Simulation summary

With HSE06, we obtain for Sr2Ni6Sn (C2/m) (+1% uniaxial strain along [100], other dimensions held) a calculated band gap E$_g$ of 0.00 eV.
With MS0, we obtain for orthorhombic In$_4$AlAs$_3$Sb$_2$ (Imm2, orthorhombic) (remark: doubtful: it includes the strain energy of another functional's geometry) a heat of formation of -0.23 eV/atom.
Calculations on Fe4CoPdAu2 (I4/mmm) with TASK yield a density of electronic states g(E) within roughly 0.2 eV on either side of the Fermi level of 0.737 states/eV per atom, a spin polarization around the Fermi energy of -72.48 % and a maximum spin magnetic moment on a single atom of 3.182 μ_B.
With r2SCAN-L, we obtain for tetragonal Zr$_2$W$_3$TiC$_6$ (P4mm, tetragonal) (+1% (100) biaxial strain) a density of electronic states g(E) within roughly 0.4 eV on either side of the Fermi level of 0.386 states/eV per atom.